Computed values

| compound | space group | system | theory | remark | energy of formation [eV] |
|---|---|---|---|---|---|
| CuAl7 | Pmmm | neutral B interstitial, 32-atom cell, Al-rich | DFT-PBEsol | - | 1.3 |
| MoAlB MAB phase | #63 | neutral V_Mo, pure-element reservoirs, 30-atom supercell | DFT-PBEsol | - | 2.9 |
| Ru3Al | Fm-3m | neutral Ru vacancy (next to 4 Al and 4 Ru), 32-atom cell, Al-rich | DFT (LDA) | - | 0.3 |
| Mo₆GaSb | #200 | neutral V_Sb, pure-element reservoirs, 32-atom supercell | DFT-PBE | - | 1.9 |
| MgZn₅O₆ | #8 | neutral V_Zn (site 2 of 5), pure-element reservoirs, 36-atom supercell | DFT-PBE | - | 5.4 |
| InScZnO4 | R3m | neutral O vacancy (next to 1 Sc and 3 Zn), 28-atom cell, from the pure elements | DFT (LDA) | - | 5.1 |
| CdZnSe₂ | #26 | neutral V_Se (site 2 of 2), pure-element reservoirs, 32-atom supercell | RPBE | doubtful | 2.6 |
| Zr3MoC4 | R-3m | neutral C vacancy (next to 6 Zr), 32-atom cell, from the pure elements | DFT (LDA) | doubtful: it includes the strain energy of another functional's geometry | 1.1 |
| Nb2CN | R-3m | neutral Nb vacancy, 28-atom cell, from the pure elements | MACE-MPA-0 (machine-learned potential) | - | 2.4 |
| Sn₂S₃Te | #156 | neutral V_S (site 1 of 3), pure-element reservoirs, 24-atom supercell | PET-OMAD-S (machine-learned potential) | doubtful: it includes the strain energy of another functional's geometry | 1.6 |
| Mo₃WS₈ | #44 | neutral V_S (site 4 of 4), pure-element reservoirs, 24-atom supercell | rev-vdW-DF2 | doubtful: it includes the strain energy of another functional's geometry | 3.4 |
| ZrTa₂HfN₂ | #99 | neutral Ta_Hf, pure-element reservoirs, 24-atom supercell | DFT-PBEsol | - | 0.4 |
| Mg₃ZnO₄ | #65 | neutral V_O (next to 4 Mg and 2 Zn), pure-element reservoirs, 32-atom supercell | SevenNet-l3i5 (machine-learned potential) | - | 5.5 |
| ZrPtSi₂ | #26 | neutral V_Si (next to 2 Pt, 4 Si and 4 Zr), pure-element reservoirs, 32-atom supercell | PET-OMat-S (machine-learned potential) | doubtful: it relaxed to a cell whose proportions differ from the given one's by over 8% | 2.2 |
| TaNbP₂ | #8 | neutral V_P (site 4 of 6), pure-element reservoirs, 36-atom supercell | DFT-PBEsol | - | 4.5 |
| beta-MgPd3 | Pm-3m | neutral Pd-on-Mg antisite, 32-atom cell, Pd-rich | DFT-PBE | doubtful: it includes the strain energy of another functional's geometry | -0.3 |
| LaRu2Si2 | I4/mmm | neutral Ru vacancy, 25-atom cell, from the pure elements | PET-OMAD-S (machine-learned potential) | - | 2.4 |
| elpasolite Cs₂AgInCl₆ | - | neutral V_Cs, pure-element reservoirs, 30-atom supercell | PET-OMat-S (machine-learned potential) | - | 4.8 |
| Si₂CGe | #115 | neutral Fᵢ, pure-element reservoirs, 32-atom supercell | DFT-PBE | doubtful: it includes the strain energy of another functional's geometry | -1.3 |
| CuPt-ordered Ga2AsSb | R3m | neutral As-on-Sb antisite, 28-atom cell, from the pure elements | DFT-PBEsol | - | -0.4 |
| SnPb₅S₄Se₂ | #10 | neutral Sn_Se (site 1 of 2), pure-element reservoirs, 24-atom supercell | DFT-PBEsol | - | 2.3 |
| orthorhombic PdSe2 | Pbca | neutral Pd-on-Se antisite, 24-atom cell, Pd-rich | DFT (r2SCAN) | doubtful: it includes the strain energy of another functional's geometry | 0.5 |
| W₄S₃Se₅ | #156 | neutral Se_W (site 3 of 4), pure-element reservoirs, 36-atom supercell | DFT-PBE | doubtful: it includes the strain energy of another functional's geometry | 5.4 |
| In₃AlN₄ | #160 | neutral V_N (site 3 of 4), pure-element reservoirs, 32-atom supercell | PET-OMat-S (machine-learned potential) | - | 1.7 |
| Sc₂Ge₂Te₅ | #164 | neutral Geᵢ, pure-element reservoirs, 36-atom supercell | DFT (LDA) | - | 1.1 |
| ζ′-Au₅Sn | - | neutral Sn_Au (next to 9 Au and 3 Sn), supercell of 24 atoms, under gold-rich conditions | DFT-PBE | doubtful: it includes the strain energy of another functional's geometry | 0.9 |
| In₇P₂As₅ | #160 | neutral As_P (site 2 of 2), pure-element reservoirs, 42-atom supercell | MACE-MPA-0 (machine-learned potential) | - | -0.1 |
| W₃MoSSe₇ | #156 | neutral Se_W (site 2 of 3), pure-element reservoirs, 36-atom supercell | PET-OMat-S+D3(BJ) (machine-learned potential) | - | 4.7 |
| rutile SnO₂ | - | neutral Liᵢ, supercell of 24 atoms, under oxygen-rich conditions | DFT-PBE | doubtful: it includes the strain energy of another functional's geometry | -0.6 |
| TiSn₂Se₆ | #148 | neutral V_Sn, pure-element reservoirs, 36-atom supercell | PBE+D3(BJ) | - | 3.3 |
| Sr₂TlAsI₂ | #187 | neutral V_As, 24-atom supercell, +0.75% in-plane biaxial strain, (0001)-oriented in the ordered crystal's frame, pure-element reservoirs | DFT-PBE | - | 2.1 |
| Sn4Ge5Si5 | P1 | neutral Sn-on-Ge antisite (site 3 of 5), 28-atom cell, from the pure elements | DFT-PBEsol | - | 0.1 |